Computed values

- TiMoGe2Si2 (F222), (110) surface, 8.4 Å film: DFT-LDA (remark: doubtful: it includes the strain energy of another functional's geometry) surface energy 2.24 J/m2
- (110) MnFePdNi surface (#99), 5.7 Å thick film: DFT (PBEsol) surface energy 2.04 J/m2
- (010) Pd7Se2 surface (#14), 5.3 Å thick film: DFT (r2SCAN) (remark: doubtful: it includes the strain energy of another functional's geometry) surface energy 1.00 J/m2
- wurtzite ZnO (P63mc), (10-10) surface, 14.2 Å film: PET-OMat-S (machine-learned potential) surface energy 0.87 J/m2
- (11-20) InAlAsSb surface (#160), 4.3 Å thick film: MACE-MPA-0 (machine-learned potential) surface energy 0.34 J/m2
- (11-20) Cd2AsCl surface (#156), 4.5 Å thick film: DFT (PBE) surface energy 0.08 J/m2
- (11-20) CdZn4Se5 surface (#160), 4.0 Å thick film: SCAN (remark: doubtful: it includes the strain energy of another functional's geometry) surface energy 0.32 J/m2
- V2HfTa2C5 (Imm2), (010) surface, 6.6 Å film: MACE-MPA-0 (machine-learned potential) surface energy 1.86 J/m2
- (010) VWSi4 surface (#65), 7.8 Å thick film: DFT (PBE) (remark: doubtful: it includes the strain energy of another functional's geometry) surface energy 2.30 J/m2
- Bi2Se3 (Pnma), (100) surface, 11.7 Å film: DFT (PBE) (remark: doubtful: it includes the strain energy of another functional's geometry) surface energy 0.03 J/m2
- BaSrPt2Sb6 (Amm2), (110) surface, 8.0 Å film: MACE-MPA-0 (machine-learned potential) surface energy 0.29 J/m2
- (001) Pd2GeSi surface (#11), 18.9 Å thick film: MACE-MPA-0 (machine-learned potential) surface energy 1.05 J/m2
- gold trisulfide (Au2S3) (#43), (010) facet, 10.6 Å thick film: DFT (r2SCAN) (remark: doubtful: it includes the strain energy of another functional's geometry) surface energy 0.49 J/m2
- NbWMo (Fmm2), (010) surface, 11.2 Å film: DFT (PBE) (remark: doubtful: it includes the strain energy of another functional's geometry) surface energy 2.82 J/m2
- (10-10) PdAu surface (#166), 4.9 Å thick film: DFT (PBEsol) surface energy 1.58 J/m2
- (111) antifluorite disodium telluride surface, 8.2 Å thick film: DFT (r2SCAN) (remark: doubtful: it includes the strain energy of another functional's geometry) surface energy 0.21 J/m2